{"compound": "CaS2", "space_group": "C2/c", "method": "TM", "remark": "doubtful", "hole mass (harmonic mean over directions) [m_e]": 1.018}
{"compound": "ScAl6BP8", "space_group": "P3m1", "method": "MGGAC", "hole mass (harmonic mean over directions) [m_e]": 0.497}